## Cl⁻/BCl3(py) DEA channel (gas phase, BCl2(py) as the neutral fragment), py: pyridine
B2GP-PLYP-D3(BJ)//ωB97X-D3(BJ) results
remark: not checked against measurements
thermochemical threshold energy at 0 K: 0.28 eV